Simulation summary

HfZrVS6 [P312]
functional: rev-vdW-DF2
mean density of states in a window of roughly ±0.2 eV centred on E_F: 0.506 states/eV per atom
spin polarization ratio near the Fermi energy: 96.89 %
largest local magnetic moment (spin contribution): 1.010 μB

Sn2PbTe3 [C2/c]
functional: vdW-DF-cx
theoretical smallest valence-to-conduction band gap at the same k-point: 0.167 eV

Na2Sc2SbCl5 [I4/mmm], at 1 GPa
functional: optB88-vdW
mean density of states in a window of roughly ±0.2 eV centred on E_F: 0.344 states/eV per atom

AuTlI4 [C2/m], at 1 GPa
functional: WC
theoretical smallest valence-to-conduction band gap at the same k-point: 0.408 eV

Co2AuCu2In [P3m1], at 16 GPa
functional: MACE-MPA-0 (machine-learned potential)
volume: 13.0 A^3/atom

Sc4SiGe3 [Cm], Cm order
functional: DFT-PBEsol
volume: 18.3 A^3/atom

Ti2CrPt [Ama2]
functional: DFT-r2SCAN
remark: not the ground state; doubtful
heat of formation: -0.55 eV per atom

C18H16Cl2N4Pd [P-1], at 1 GPa
functional: rVV10
remark: doubtful
m_h* (harmonic average over directions): 4.518 m_0

Sn3Ge2C7 [P3m1]
functional: DFT-PBEsol
theoretical band gap: 0.00 eV

HfZr2NbSe8 [P2/m]
functional: DFT (LDA)
mean density of states in a window of roughly ±0.4 eV centred on E_F: 0.343 states/eV per atom

ordered Sc0.2Al0.8N [Immm]
functional: DFT-r2SCAN
m_h* (harmonic average over directions): 0.504 m_0
optical transition energy (median): 9.018 eV

Cs4Au2PBi [Amm2]
functional: DFT-r2SCAN
Debye temperature from elastic constants: 87.48 K